First-principles data

r2SCAN+rVV10 run on PbPaCl₆ [C2/m] finished: calculated monolayer bandgap E_g = 1.09 eV, calculated minimum spin-conserving direct band gap of the monolayer = 1.10 eV, calculated single-layer band gap including spin-orbit interaction = 0.83 eV
r2SCAN meta-GGA run on CuNb₁₃O₃₃ [C2/m], (100) surface plane, top layer a half-occupied layer of O, then Nb, O, a half-occupied layer of O, NbO, O, a half-occupied layer of O and NbO₂ finished: surface energy γ = 1.01 J m-2
HSE06 hybrid DFT run on Cu2Zn0.625Mg0.375SiS4 [Pmn21], random alloy finished: calculated energy gap including spin-orbit interaction = 2.75 eV, calculated bowing parameter b of the energy gap = 0.31 eV
r2SCAN+U run on SrMn(SO₄)₂ [R3̄], (101̄1) surface plane, top layer O, then a half-occupied layer of Mn and O, from the bulk band edges finished: CBM depth below vacuum = 2.02 eV